First-principles data

Q: What does HSE06 hybrid DFT give for CeZrS4 (P4/nmm) (2 + 2 superlattice)?
A: The onset of the high-absorption region (α ≥ 10/μm) is 2.107 eV, the reflectance R at λ = 589 nm is 41.34 %, the RI at 589 nm is 4.554, the imaginary part of the refractive index at 589 nm is 0.456, the RI at 193 nm is 1.949 and the imaginary part of the refractive index at 193 nm is 1.857.

Task: estimate the DFT (PBEsol) result for CoIrAl2 (P4/mmm) (3 + 3 superlattice).
Answer: density of states within about 0.4 eV of the Fermi energy 0.324 states/eV per atom, near-E$_F$ spin polarization 11.77 % and highest spin magnetic moment among all atomic sites 0.294 μB

Task: estimate the LAK result for ordered ZrTe$_{0.5}$Se$_{0.5}$ (No. 26) (1 + 1 superlattice).
Answer: density of states within about 0.4 eV of the Fermi energy 0.375 states/eV per atom

Task: estimate the r2SCAN meta-GGA result for the Ta-Nb-Fe-Pt compound Ta$_2$Nb$_2$FePt (No. 65) (2 + 2 superlattice).
Answer: density of states within about 0.4 eV of the Fermi energy 0.958 states/eV per atom